DFT results

DFT (r2SCAN) gives Sc4RhPt6Ga6 intermetallic (space group Im-3m) a density of 11.20 g/cm3, an energy relative to competing phases of 12 meV per atom, an E_coh per atom of 5.34 eV atom⁻¹ and a DOS at EF of 0.47 per eV per atom.